Computed values

formula  symmetry  theory  result
Pd$_3$Zn$_3$Al  R-3m  r²SCAN  volume 15.4 Å³/atom
CsH$_5$I$_2$O$_6$F$_4$  P2$_1$/c  r²SCAN  electron density of states mass 2.9 m_e; effective density of conduction states at 300 K 1.3e+20 per cm³; distance to the next conduction band 0.00 eV; hole mass 2.0 m_e; hole density of states mass 2.8 m_e; effective density of valence states at 300 K 1.2e+20 per cm³